Simulation summary

compound  space group  case  theory  result
S7SeSn2Ta2  P3m1  -0.75% strain applied along the [11-20] axis  r²SCAN+D3(BJ)  DOS near EF (about ±0.4 eV) 0.298 states/eV per atom; strain energy 0.489 meV atom⁻¹; uniaxial stress σ (positive in tension) -1.032 GPa
hexagonal MoP  -  -  HSE06 hybrid DFT  DOS near EF (about ±0.4 eV) 0.318 states/eV per atom
Al2GeSiTa8  P422  -  WC  DOS near EF (about ±0.4 eV) 0.624 states/eV per atom
Mo3S6Te2Ti  P3m1  under biaxial strain of +3% in the (0001) plane  DFT-LDA  DOS near EF (about ±0.4 eV) 0.269 states/eV per atom; strain energy 24.79 meV atom⁻¹; avg. in-plane stress (+ = tension) 6.660 GPa
Ni5Sb  Cmmm  -  WC  DOS near EF (about ±0.4 eV) 1.329 states/eV per atom
AlBiSe2  C2/c  on the lattice of AlBiS2  r2SCAN meta-GGA  DOS near EF (about ±0.4 eV) 0.107 states/eV per atom; highest Γ-point phonon frequency of the simulation cell 423.4 cm-1
La6P4SeTe  C2/m  -  optB86b-vdW  DOS near EF (about ±0.4 eV) 0.362 states/eV per atom
Al3Co2Fe4Si3  Imm2  -  AM05  DOS near EF (about ±0.4 eV) 0.368 states/eV per atom
Co2RhNi3Mg6  Immm  -2% biaxial strain in the (001) plane  r2SCAN meta-GGA  DOS near EF (about ±0.4 eV) 0.609 states/eV per atom; strain energy 8.279 meV atom⁻¹; avg. in-plane stress (+ = tension) -5.124 GPa
Hf3STe5  R3  -  r²SCAN+D3(BJ)+SOC  DOS near EF (about ±0.4 eV) 0.203 states/eV per atom
CoPdPt2  P-1  -  DFT-LDA  DOS near EF (about ±0.4 eV) 1.340 states/eV per atom; spin polarization ratio near the Fermi energy -47.93 %; largest local magnetic moment (spin contribution) 1.950 μB
Co3Ni5  P2/m  -  PBEsol+SOC  DOS near EF (about ±0.4 eV) 1.224 states/eV per atom; largest local magnetic moment (spin contribution) 1.690 μB; largest absolute orbital contribution to an atom's magnetic moment 0.079 μB
Sr2Ca2Ru4SiGe3  I4mm  +0.8% biaxial strain in the (001) plane  MS-B86bl  DOS near EF (about ±0.4 eV) 0.395 states/eV per atom
YAlHfN2  C2/m  -  r2SCAN meta-GGA  DOS near EF (about ±0.4 eV) 0.386 states/eV per atom
Cd3SeTe2  C2/c  -  DFT (PBEsol)  DOS near EF (about ±0.4 eV) 0.366 states/eV per atom
PtSe  P42/mmc  -  DFT (PBEsol)  DOS near EF (about ±0.4 eV) 0.300 states/eV per atom; GH 23.08 GPa; Young's modulus E in the Hill approximation 65.07 GPa; C11 164.2 GPa; C12 56.87 GPa; C13 114.8 GPa